DFT results

When the reaction O-H* + Hf(NMe2)4 → O-Hf(NMe2)3* + HNMe2 (Hf(NMe2)4 = tetrakis(dimethylamido)hafnium) on a-Ta2O5 (4.7 OH/nm²) (1.27 nm² surface unit cell, gas-phase pressure of 10 Pa) is calculated with transition-state theory on r2SCAN+rVV10 (remark: this method missed its lab check on sticking probabilities; an upper limit; no saddle was found; one patch of a glass that a learned potential made; the slab has a lower form; with estimated vibrations), the log10 of the net turnover frequency in s⁻¹ at 150 °C, neglecting competing reactions is 4.1, the log10 of the net turnover frequency in s⁻¹ at 250 °C, neglecting competing reactions is 4.1, the log10 of the net turnover frequency in s⁻¹ at 350 °C, neglecting competing reactions is 4.0 and the log10 of the net turnover frequency in s⁻¹ at 450 °C, neglecting competing reactions is 4.0.
We ran transition-state theory on rev-vdW-DF2//r2SCAN+rVV10 on the reaction HfCp(NMe2)3 → C11H22HfN3* + H* (by C-H scission; HfCp(NMe2)3 = (cyclopentadienyl)tris(dimethylamido)hafnium) at a full inhibitor layer of trimethoxy(phenyl)silane (bound by SiPh(OMe)3 → SiC9H13O3* + ½ H2; 1.3 per nm²) on bare W(110) (1.48 nm² cell, gas at 10 Pa) (remark: not checked against measurements; assumes that the H is carried off; other bonds change too; with estimated vibrations) and found that its log10 of the net turnover frequency in s⁻¹ at 150 °C, neglecting competing reactions is -4.4, its log10 of the net turnover frequency in s⁻¹ at 250 °C, neglecting competing reactions is -4.9 and its log10 of the net turnover frequency in s⁻¹ at 350 °C, neglecting competing reactions is -5.3.